DFT results

Compound  Symmetry  Method  Calculated lowest direct energy gap at the G0W0 level including spin–orbit interaction [eV]  Lowest direct bandgap relative to the fundamental bandgap (one-shot GW with spin-orbit interaction) [eV]
SeO3  R-3  G0W0 from r²SCAN (with r²SCAN's spin-orbit coupling added)  5.30  0.28
monoclinic As₄Os  P2₁/c  G0W0 from r²SCAN (with r²SCAN's spin-orbit coupling added)  0.52  0.14
cubic O₃Rb₂SbTl  P2₁3  G0W0 from r²SCAN (with r²SCAN's spin-orbit coupling added)  3.26  0.00
beta-GaS  P63/mmc  G0W0 from r²SCAN (with r²SCAN's spin-orbit coupling added)  2.95  0.24
CdS  P42/mnm  G0W0 from r²SCAN (with r²SCAN's spin-orbit coupling added)  2.54  0.00
KBa3Ga5Se10Cl2  P1  G0W0 from r²SCAN (with r²SCAN's spin-orbit coupling added)  3.93  0.04
orthorhombic AsInTe₂Zn₂  Imm2  G0W0 from r²SCAN (with r²SCAN's spin-orbit coupling added)  1.49  0.00
orthorhombic BLiO₄Zn₂  Pmn2₁  G0W0 from r²SCAN (with r²SCAN's spin-orbit coupling added)  5.89  0.15
Cd(OH)F  P63mc  G0W0 from r²SCAN (with r²SCAN's spin-orbit coupling added)  4.93  0.00
Hg(NH2)Cl  Pmma  G0W0 from r²SCAN (with r²SCAN's spin-orbit coupling added)  4.89  0.15
vacancy-ordered double perovskite Cs₂HfI₆  -  G0W0 from r²SCAN (with r²SCAN's spin-orbit coupling added)  3.82  0.00
rhombohedral As₂Ca₆Se₅Zn₂  R-3m  G0W0 from r²SCAN (with r²SCAN's spin-orbit coupling added)  1.78  0.00
triclinic I₄Nb₂Se₃Te  P-1  G0W0 from r²SCAN (with r²SCAN's spin-orbit coupling added)  1.34  0.04
Ag2MgTe2  P-3m1  G0W0 from r²SCAN (with r²SCAN's spin-orbit coupling added)  1.37  0.00
Tl2HgSiS4  I-42m  G0W0 from r²SCAN (with r²SCAN's spin-orbit coupling added)  2.03  0.04
rhombohedral Cd₂Cl₆Ru  R-3  G0W0 from r²SCAN (with r²SCAN's spin-orbit coupling added)  3.27  0.13